Calculated properties

L12 TiPd3, Na(Ti) defect, 11.1% Na by MS-PBEl (remark: doubtful: the average over energy may be far from the value at the Fermi level itself, and can even change the other way) => N(E) within ~0.4 eV of EF 0.426 states/eV per atom
NbFe4Pd (space group F-43m), neutral Nb-on-Pd antisite, 24-atom cell by r²SCAN+rVV10 => N(E) within ~0.4 eV of EF 0.812 states/eV per atom, DOS spin polarization near EF -26.06 %, total spin moment per cell 33.02 Bohr magnetons, largest single-site spin moment (m_max) 2.485 Bohr magnetons
Ba2RuFeO6 (space group Fm-3m, No. 225), F(O) defect, 1 in 24 by DFT (PBEsol) (remark: not the ground state; doubtful) => N(E) within ~0.4 eV of EF 0.453 states/eV per atom, DOS spin polarization near EF 40.77 %, largest single-site spin moment (m_max) 3.564 Bohr magnetons
Cu2ZnAlSe4 (space group I-42m, No. 121), Sn(Al) defect, 1 in 4 by r2SCAN meta-GGA => N(E) within ~0.4 eV of EF 0.460 states/eV per atom
Mg7Sb (space group P-6m2, No. 187) by HSE06 hybrid DFT (remark: doubtful) => N(E) within ~0.4 eV of EF 0.352 states/eV per atom
W3Cr2N5 (space group P-6m2, No. 187), Ti(W) defect (site 2 of 2), 1 in 12 by HSE06 hybrid DFT (remark: doubtful: the cells may differ in a second way, such as a distortion that only some of them made, so their differences needn't come from the stated change) => N(E) within ~0.4 eV of EF 0.406 states/eV per atom
VPdNi4 (space group F-43m, No. 216) by HISS => N(E) within ~0.4 eV of EF 0.534 states/eV per atom
Sc4Rh3Cu (space group P4/mmm, No. 123), Cu(Sc)[0] defect (14-fold site), 32-atom cell by r2SCAN meta-GGA => N(E) within ~0.4 eV of EF 0.463 states/eV per atom